First-principles data

When Rb2MgCdF6 (space group Fm-3m) ((001) biaxial strain, ε = +1%) is calculated with r²SCANh, the theoretical smallest direct gap is 6.857 eV.